[HSE06] CNBr in Pmmn: computed least direct gap = 6.44 eV
[r²SCAN] trigonal PdPt2In6 in P-3m1: net magnetic moment = 0.00 μB per atom